- orthorhombic LaBi₂ (Cmmm): SG4 theoretical electronic band gap 0.00 eV
- tetragonal Sr₂HfSe₄ (I4/mmm): HSEsol theoretical electronic band gap 0.79 eV
- Ba3Bi2C7 (I4/mmm): DFT (r2SCAN) theoretical electronic band gap 0.00 eV
- monoclinic In₂GaSb₃ (C2/m), C2/m site ordering: hybrid DFT (HSE06) theoretical electronic band gap 0.00 eV